DFT results

Compound, Space group, Case, Functional, Density of states within about 0.4 eV of the Fermi level [states/eV per atom]
Ca3Mg4La, P4/mmm, "neutral La-on-Ca antisite (site 1 of 2), 32-site supercell", PBEsol, 0.934
Y2CuZnAs2O2, P-4m2, "neutral Cu-on-Y antisite, 32-site supercell", r2SCAN, 0.316